r2SCAN+rVV10 run on rhombohedral In4BaAs2 [R-3m, No. 166] finished: calculated energy gap = 0.00 eV
r2SCAN+rVV10 run on monoclinic MnS6F2 [C2/m, No. 12], under biaxial strain of -1.2% in the (010) plane finished: largest on-site spin moment = 4.546 Bohr magnetons, energy difference ΔE with respect to the unstrained lattice = 1.801 meV atom⁻¹, mean in-plane stress σ_∥ (positive = tensile) = -1.158 GPa